First-principles data

The point defect Mn_{Ge} in GeS2 (germanium(IV) sulfide) (P42/nmc, tetragonal) (1/8 substitution) was studied in r2SCAN+D3(BJ) (remark: doubtful), where its extinction coefficient κ (λ = 589 nm) equals 0.173 and its extinction coefficient κ (λ = 193 nm) equals 1.930.

Sn4S7O (R3) was studied in GGA-PBEsol (remark: doubtful), where its extinction coefficient κ (λ = 589 nm) equals 1.986.

Within HSE06 hybrid DFT, ZrSe (I41md, tetragonal) (remark: doubtful) is found to have an extinction coefficient κ (λ = 589 nm) of 2.659.